Calculated properties

1. KRb3Cd2Cl4Br4 (space group No. 38): GGA-PBEsol formation enthalpy -1.59 eV/atom
2. Co2Cu5 (space group No. 139): r²SCAN formation enthalpy 0.04 eV/atom